Simulation summary

| crystal | symmetry | case | theory | remark | result |
|---|---|---|---|---|---|
| elemental silicon-I | - | Ni interstitial paired with S at a substitutional site, net charge +2 e | r2SCAN meta-GGA | such values missed their lab check; one k-point can split like atoms by about 0.3 eV; the frozen core may make Si's shifts 10 to 20% too large | Si 2p EB(defective) − EB(pristine) in the initial-state picture for an atom 3.5 Å from the defect centre 0.65 eV; silicon 2p initial-state core-level shift (CLS) in binding energy with respect to the pristine crystal, for the one atom with the lower value among 2 inequivalent types 3.6 Å from the center of the defect 0.61 eV; initial-state ΔEB(Si 2p) w.r.t. perfect crystal (one atom at r = 3.6 Å from defect center, higher-valued of 2 site types at this r) 0.76 eV; Si 2p EB(defective) − EB(pristine) in the initial-state picture for an atom 3.7 Å from the defect centre 0.58 eV; ΔEB(Si 2p) relative to the perfect crystal (initial state, mean of 2 atoms 4.0 Å from the defect centre) 0.53 eV; Si 2p EB(defective) − EB(pristine) in the initial-state picture for an atom 4.3 Å from the defect centre 0.52 eV |
| densified SiO₂ glass | - | reaction Si-O + H2 → Si-H + H-O of one molecule with one Si-O bond, unreacted molecule beside one Si–O bond (1.65 Å, chosen for a low saddle-point energy), Si under attack 4-fold coordinated by O, leaving O 2-fold by Si at 123° to the bond | r2SCAN+rVV10 | the glass is a bond-switching model | Si–O distance for the scissile bond (attacked to departing atom) 1.65 Å; d(Si–H) between the attacked atom and the attacking atom from the molecule 3.54 Å; d(H_attacking–H_transferred) 0.74 Å; distance of the transferred hydrogen atom from the leaving oxygen atom 3.13 Å |
| isolated Mn adatom at the B-type step (triangular microfacet) on Au(111) | - | - | transition-state theory on RPBE with r2SCAN+rVV10's prefactor | the same calculation in r2SCAN+rVV10 missed its lab check on barriers; the adatom is metastable, as it's lower once it enters or rearranges the surface | periphery-diffusion hopping rate per path along the foot of the step at 25 °C 4.3e+08 s⁻¹; periphery-diffusion hopping rate per path along the foot of the step at 100 °C 2.4e+09 s⁻¹; periphery-diffusion hopping rate per path along the foot of the step at 250 °C 1.7e+10 s⁻¹; periphery-diffusion hopping rate per path along the foot of the step at 400 °C 5e+10 s⁻¹ |
| amorphous Ga-Zn oxide (Ga:Zn = 1:5) | - | O atom (neighbours Ga at 1.80 Å (which has 3 O), Zn at 2.06 Å (4 O), Zn at 2.11 Å (4 O), Zn at 2.16 Å (4 O); 2.41 Å from the defect) at an O vacancy (charge +2; the missing O was bonded to 2 Ga and 1 Zn; nearest metals Ga at 1.9 Å, Zn at 2.2 Å, Zn at 3.3 Å, Zn at 3.5 Å and Zn at 3.5 Å), 1 eV broadening, energy scale calibrated to ZnO's measured peak | r2SCAN with half a core hole | such values missed their lab check; a learned potential made the glass; includes a lasting rearrangement of the glass | O K-edge absorption threshold (taken at a cross-section of 0.25 Mb) 531.27 eV; O K-edge XAS centroid (528–548 eV) 538.68 eV; O K-edge XAS peak position (1st of 5 peaks) 532.9 eV; hν at the 2nd of 5 O K-edge absorption maxima 536.3 eV; energy of the 3rd of 5 peaks in the O K-edge XAS spectrum 538.3 eV; O K-edge XANES peak energy (peak 4 of 5) 540.9 eV |
| interfacial O in the Rh(111)/N-TaN(0001) coincidence interface (N-terminated TaN, WC structure type) | - | most stable interstitial site, 1.00 nm² per solute atom, 16:13 coincidence of surface unit cells, 13.9° in-plane rotation, strain in TaN of 1.5% and 1.5% | r2SCAN meta-GGA | not checked against measurements; an idealized interface, with no sites tried inside the TaN | segregation energy with respect to the interstitial solute in bulk Rh (negative if bound) -0.45 eV |
| sapphire (aluminium oxide) | - | F on the O site paired with Ca on the Al site, charge -1, spin 1/2, about C1 symmetry, nucleus: F with 1 Al at 1.72 Å and 1 Ca at 2.09 Å, part of the defect, 2.66 Å from the atom with the most spin | HSE06 hybrid DFT | this charge is never the stable one; in a test radical the isotropic part was over 25% off the all-electron value | ¹⁹F principal hyperfine coupling constant (smallest in magnitude) 834 MHz; ¹⁹F principal hyperfine coupling constant (intermediate in magnitude) 849 MHz; ¹⁹F hyperfine A-tensor eigenvalue with the largest absolute value 1207 MHz; core contribution to the ¹⁹F Fermi-contact hyperfine coupling -64.4 MHz |
| hydroxylated m-HfO₂(-111) with 2.3 terminal OH, 2.3 bridging OH and 2.3 H₂O per nm² | - | Hf atom (in C6H19HfN3; bonded to 3 N, and to 3 O of the surface) of reacted Hf(NMe2)4 (split into C6H19HfN3 (with H from the slab, on Hf and O) and C2H7N (with H from the slab, with no bond to the surface)), adsorption density 0.76 nm⁻² | HSE06 ΔSCF on r2SCAN+rVV10 geometries | not checked against measurements; other products may be lower; less sure for a transition metal in a compound | Hf 4f7/2 binding energy shift relative to Hf bonded to 4 N in gas-phase Hf(NMe2)4 0.63 eV |
| the first intermediate in the aqueous cleavage of the Ge-Ge bond of Ge(GeH3)(OH)2-GeH3 (a cluster model of germanium) by OH⁻ | - | 2 further explicit waters, etchant at 1 mol/L, associative path; at this point: adduct | B3LYP-D4/C-PCM | - | Ge–Ge_LG distance (LG: leaving group) 2.448 Å |
| rock-salt SrO with 1 Mg for Sr in 16 formula units | - | stress-free, space group R3m, pseudocubic axes a ≤ b ≤ c, single domain at 0 K and fixed strain | DFT (PBEsol) | not checked against measurements | εr along c between E = −1 and +1 MV/cm 18.5; change in c-axis polarization on applying 1 MV/cm along c with the stiffer polarity 1.53 μC/cm²; electrostatic energy density stored under a c-axis field of 1 MV/cm in the stiffer sense 0.76 J/cm³; induced polarization P_ind at E = 1 MV/cm (along c, softer polarity) 1.58 μC/cm²; ESD at 1 MV/cm (along c, softer polarity) 0.79 J/cm³ |
| reaction Mo(N(CH3)2)4* → Mo(CH3NCH2)(N(CH3)2)3* + H* on Mo(321) precovered with 3.0 N(CH3)2 per nm² | - | 1.67 nm² surface supercell | harmonic transition-state theory on RPBE//rev-vdW-DF2 | may be too fast, as any rise to the separated fragments isn't counted; the reactant is unbound in this method, so this means little | log10 of the forward rate coefficient in s⁻¹ at 200 °C 8.5; log10 of the forward rate coefficient in s⁻¹ at 300 °C 9.2; log10 of the forward rate coefficient in s⁻¹ at 400 °C 9.8 |
| FeSi-type ruthenium monosilicide | P2₁3, no. 198 | Li interstitial | r2SCAN meta-GGA | - | lithium Bader net charge at a total defect charge of +1 0.77 e; lithium Bader net charge at a total defect charge of 0 0.77 e |
| surface obtained by adding 7.3 Cl atoms per nm² to bare Al(111) | - | recoil ejection of AlCl2 from the surface, entire AlCl₂ fragment knocked perpendicularly away from the surface, initially held by 2 Al–Cl bonds with its Al atom 2.07 Å lower than the highest atom, lateral cell area 0.83 nm², 0 K | r2SCAN molecular dynamics | not checked against measurements; the fragment may still share charge with the slab where its flight was stopped | estimated residual outward kinetic energy of AlCl₄ after escape, for a recoil energy of 6.847 eV 0.09 eV |
| the reaction Ir(C2H4)2(Cp)* + H* → Ir(C2H4)2* + CpH* on Ir(100) | - | - | harmonic transition-state theory on optB88-vdW//rev-vdW-DF2 | the same calculation in rev-vdW-DF2 missed its lab check on barriers; only an estimate, as no saddle converged | log10(kf/s⁻¹) at 200 °C, per site at unit coverages 7.6; log10(kf/s⁻¹) at 300 °C, per site at unit coverages 8.4; log10(kf/s⁻¹) at 400 °C, per site at unit coverages 8.9 |
| Si₀.₇₅Ge₀.₂₅(001)/SiO₂ heterostructure with the Si₀.₇₅Ge₀.₂₅ epitaxially strained to Si | - | O atom (bonded to 2 Si at 1.62 to 1.65 Å with an angle of 132°; 3.1 Å from the defect's centre; 1.5 Å into the amorphous SiO2 from the interface) at a Si dangling bond (backed by two Si and one Ge, a centre of the Pb family) (charge 0; spin moment 1 μB; 0.9 Å into the Si0.75Ge0.25 from the interface) in a stack | HSE06 hybrid DFT | one small model of the interface; the alloy is an ordered stand-in | IAO atomic charge of oxygen in the electronic ground state -0.91 e |
| interstitial C near the interface of nitrided SiO2 on the polar faces of 4H-SiC | - | 5.6 Å into the amorphous SiO2 from interface 1, the Si face, (0001), of 4H-SiC against nitrided SiO2, bonded to 1 O + 1 Si at charge +2, bonded to 1 O + 2 Si at charge -1 | HSE06 hybrid DFT | one site in one model; one charge is only metastable; includes a wider rearrangement of the stack; this method missed its lab check | ε_vert(+1 → 0) − E_VBM of 4H-SiC 1.02 eV; ionic relaxation energy in charge state 0 after a vertical transition from charge state +1 1.19 eV; ΔQ = (Σ mi ΔR_i²)^½ between charge states +1 and 0 1.7 amu^½ Å |
| argutite (germanium oxide) | - | Co on the Ge site, net spin moment: 0 μB for charge -1, 1 μB for charge -2, metastable defect configuration for charge -2 | HSE06 hybrid DFT | a lower electronic state was found; such energies were too low in their lab check | vertical photoionization energy for electron emission from charge state -2 1.10 eV; vertical emission energy for radiative hole capture at charge state -2 2.67 eV |